| Compound | Space group | Case | Theory | Remark | Result |
|---|---|---|---|---|---|
| tetragonal Cu2PdSiTe4 | I-42m, tetragonal | neutral silicon vacancy (V_Si), 32-atom cell, from the pure elements | vdW-DF-cx | doubtful: it includes the strain energy of another functional's geometry | ΔEf 1.2 eV |
| tetragonal Mg2LaSi2 | I4/mmm, tetragonal | arsenic-for-silicon substitution (As_Si), 6.25% As | DFT-r2SCAN | - | electronic density of states near the Fermi level (within about 0.4 eV) 0.391 states/eV per atom |
| monoclinic BeSb2 | C2/c, monoclinic | - | vdW-DF3-opt1 | doubtful: it includes the strain energy of another functional's geometry | formation enthalpy 0.0 eV per atom |
| MgCoCrS4 | Imma | Bi substituting for S (next to 2 Co, 1 Cr and 1 Mg), 1 in 16 | PBEsol+DMFT | - | largest screened d-shell local moment in the paramagnetic phase 3.421 Bohr magnetons; largest instantaneous d-electron local moment 3.611 Bohr magnetons |
| monoclinic La2AgF8 | C2/m, monoclinic | - | DFT-PBEsol | - | electronic density of states near the Fermi level (within about 0.4 eV) 0.245 states/eV per atom; Hill shear modulus 18.94 GPa; modulus of elasticity (Hill average) 48.48 GPa; ν (Hill average) 0.280; polycrystalline longitudinal elastic wave velocity vl 3.571 km/s; polycrystalline transverse sound velocity 1.974 km/s |
| tetragonal YRuPdSi2 | I-4m2, tetragonal | gallium-for-silicon substitution (Ga_Si), 1 in 10 | DFT-PBEsol | - | substitution energy 0.8 eV |
| orthorhombic ordered WGe0.5Si1.5 | Immm, orthorhombic | (010) face, 11.9 Å film | DFT-PBEsol | - | electronic density of states near the Fermi level (within about 0.2 eV) 0.536 states/eV per atom |
| hexagonal Hf4CuGaC2 | P-6m2, hexagonal | neutral gallium on the hafnium site (Ga_Hf) (site 2 of 2), 32-atom cell | mBEEF | - | electronic density of states near the Fermi level (within about 0.4 eV) 0.427 states/eV per atom |
| tetragonal Sc6RuCo | I4/mmm, tetragonal | neutral scandium vacancy (V_Sc) (4-fold site), 32-atom cell | DFT-HSE06 | doubtful | total spin magnetic moment of the cell 9.273 Bohr magnetons |
| B2NP | P-4m2 | (100) surface, 7.2 Å film | TPSS | doubtful: it includes the strain energy of another functional's geometry | surface energy 1.3 J/m2 |
| PbO2 | Pnma | Cd substituting for Pb, 12.5% Cd | DFT-HSE06 | - | electronic density of states near the Fermi level (within about 0.4 eV) 0.229 states/eV per atom |
| trigonal Au5CuSn6 | P-31m, trigonal | (10-10) face, 12.9 Å film | r2SCAN+SOC | doubtful: it includes the strain energy of another functional's geometry | surface energy 0.7 J/m2 |